formula, space group, system, method, remark, result
anatase TiO2(001) ALD starting surface with 4.7 terminal hydroxyls (OH) per nm², -, "reaction O-H* + O-Ti(OH)3* → (O)2Ti(OH)2* + H2O (condensation; following O-H* + TiCl4 → O-TiCl3* + HCl and then O-TiCl3* + H2O → O-TiCl2(OH)* + HCl and then O-TiCl2(OH)* + H2O → O-TiCl(OH)2* + HCl and then O-TiCl(OH)2* + H2O → O-Ti(OH)3* + HCl; the grafted Ti is bonded to two O of the surface), lateral cell area of 1.28 nm²", HSE06-D3(BJ)//r²SCAN+rVV10, "not checked against measurements; the path ends above the lowest product, and the step's own rise may be far lower", "overall barrier (largest rise from any state to a later one, desorption included) 1.93 eV"
"InGaZnO4 (amorphous, low density, 5.24 g/cm³)", -, "Ga atom (neighbours O at 1.84, 1.84 and 1.89 Å; nearest metal Zn at 2.83 Å; 1.85 Å from the defect) with the most spin in its sphere at an O vacancy holding one H (charge 0; as H on metal; the missing O was bonded to 2 In, 1 Ga and 1 Zn; nearest metals Zn at 1.7 Å, Ga at 1.9 Å, In at 2.3 Å, In at 2.6 Å and In at 3.9 Å)", LAK on r²SCAN geometries, a learned potential made the glass; this form is never the stable one in HSE06, net s spin on the atom (in its PAW sphere) 0.085 electrons; net p spin on the atom (in its PAW sphere) 0.091 electrons; net d spin on the atom (in its PAW sphere) 0.006 electrons
an antiparallel bilayer of H-WTe2 in AbA BaB stacking, -, "sites lettered from the bottom, anions in capitals", r²SCAN+rVV10, -, interlayer spacing between the facing atomic planes 3.537 Å; interlayer shear mode of rigid layers 14.8 cm-1; interlayer breathing mode of rigid layers 22.2 cm-1
zinc-blende AlP, F-43m, interstitial Pt, DD-RSH-CAM, a lower state may be missing; this method missed its lab check on levels, zero phonon line (electron capture at charge +1) 1.88 eV; relaxation energy (electron capture at charge +1) 0.28 eV; mean phonon energy (electron capture at charge +1) 40 meV; classical barrier to nonradiative capture (electron capture at charge +1) 2.29 eV; emission peak if radiative (electron capture at charge +1) 1.60 eV; emission width at 300 K (electron capture at charge +1) 0.31 eV
abstraction reaction AlH(CH3)2 + Br → AlH(CH2)(CH3) + HBr in the gas phase, -, -, ωB97X-D3(BJ), -, "activation entropy at 298 K and 1 bar (from separated reactants, doublet path) -107.4 J/(mol K); zero-point contribution to the activation enthalpy (from separated reactants, doublet path) -13.2 kJ/mol"
polar orthorhombic Hf0.5Zr0.5O2(001) thin film (space group Pca2_1) with silicon-terminated CoSi2(001) top and bottom electrodes shorted together, -, "8 cation planes thick, ordered alloy, fluorite-type CoSi2 strained to fit the film, abrupt single-domain model, polarization counted from cubic fluorite, with 1/2 O added for each outermost cation at its top interface, at the top electrode", TASK on r²SCAN+rVV10 geometries, the same calculation in r2SCAN+rVV10 missed its lab check; the electrode is strained by up to 5.1%; includes any change in the interface's bonding, change in the electron barrier on polarization switching (pointing away from the electrode minus toward it) 1.70 eV
elementary step cyclo[CH(SiI3)CHCHCHCH]* → cyclo[CH(SiI2)CHCHCHCH]* + I* on the Co/Si-terminated CoSi2(110) surface, -, -, r²SCAN+rVV10//rev-vdW-DF2, the same calculation in rev-vdW-DF2 missed its lab check; DFT didn't follow the whole path, activation barrier from the adsorbed reactant 0.49 eV; energy of the transition state relative to the gas-phase reactant -1.54 eV
amorphous In-Ga oxide (In:Ga = 3:1), -, "O atom (neighbours Ga at 1.94 Å (which has 5 O), In at 2.05 Å (6 O), In at 2.09 Å (6 O)), defect-free, quenched sample 7, 1 eV broadening, energy scale calibrated to ZnO's measured peak", r²SCAN with half a core hole, such values missed their lab check; a learned potential made the glass, onset of the O K-edge absorption (where the cross-section reaches 0.25 Mb) 531.49 eV; centroid of the O K-edge absorption (over 528 to 548 eV) 538.79 eV; peak energy of the O K-edge absorption (1st of 3 peaks) 534.0 eV; peak energy of the O K-edge absorption (2nd of 3 peaks) 537.5 eV; peak energy of the O K-edge absorption (3rd of 3 peaks) 540.9 eV
RuO2, P42/mnm, "rutile-type structure, shear on (110) along [001], other stresses relaxed", RPBE, "past the peak, where the crystal may have given way; past the first instability in r2SCAN", true shear stress (at 25.8% shear strain) 22.3 GPa
Ti5Si3, P63/mcm, "dissolved V, rich limits set by the pure elements or spontaneous vacancies, ignoring other compounds", RPBE on r²SCAN geometries, the same calculation in r2SCAN missed its lab check, "equilibrium activation energy of diffusion by Ti vacancies, from its most stable site (Ti-rich) 5.53 eV; equilibrium activation energy of diffusion by Ti vacancies, from its most stable site (Si-rich) 4.33 eV"
quartz (SiO2), P3221, "F-C pair (FO–CO), N↑ − N↓ equivalent to 0 μB at q = +3 and 1 μB at q = +2", DD-r²SCAN, "one charge is never the lowest (negative U); the pair isn't bound at some charges; an unsure charge correction; such barriers missed their lab check, and real ones can be far lower", classical capture barrier from the configuration-coordinate curves (hole capture at charge +2) 0.14 eV; Marcus capture barrier (hole capture at charge +2) 0.14 eV
monoclinic HfO2, P21/c, "Li-In pair (Li_i–In_Hf), charge -1, spin 1/2, about C1 symmetry, nucleus: Hf with 7 O at 2.07 to 2.24 Å and 1 Li at 2.53 Å, with the most spin", HSE06, "hardly checked against measurements for such a metal; this charge is never the stable one; the orbital term is left out, and may be large; the isotropic part lacks core polarization", isotropic ¹⁷⁷Hf hyperfine coupling a -28.2 MHz; axial ¹⁷⁷Hf hyperfine coupling b (A∥ = a + 2b) 7.84 MHz
incoming O atom adsorbed on Mo(321) with 3.6 N(CH3)2 per nm² already on the surface, -, lateral cell area: 1.11 nm², optB88-vdW//rev-vdW-DF2, the same calculation in rev-vdW-DF2 missed its lab check on clean surfaces, formation energy (against H2O(g) and H2(g)) -1.85 eV; change in adsorption energy from the clean surface (positive if weaker) 0.04 eV
GaN, -, "P-P pair (PN–PN), charge state +1, total spin 1/2, point group approx. Cs", r²SCAN on HSE06 geometries, this charge is never the stable one, net spin on all the Ga atoms 0.15 electrons; net spin on all the N atoms 0.32 electrons; net spin on all the P atoms 0.53 electrons
amorphous Ga-Zn oxide (Ga:Zn = 1:2), -, "Zn atom (bonded to 5 O; 3.61 Å from the defect) at an O vacancy holding one H (charge +1; as H on metal; the missing O was bonded to 1 Ga and 2 Zn; nearest metals Ga at 1.7 Å, Zn at 1.9 Å, Zn at 3.3 Å, Zn at 3.3 Å and Ga at 3.3 Å)", r2SCAN, such values missed their lab check; a learned potential made the glass, quadrupole coupling C_Q of ⁶⁷Zn 10.5 MHz; field-gradient asymmetry η 0.33
Ga at the Al(111)/TiN(111) coincidence interface with Ti-terminated TiN, -, "Γ = 1/0.90 atoms/nm², 13:12 interface supercell, twisted by 16.1°, TiN lattice strained -1.7% and -1.7%", RPBE, "not checked against measurements; an idealized interface, with no sites tried inside the TiN", segregation energy from a substitutional site in bulk Al (negative if bound) (most stable site) -0.22 eV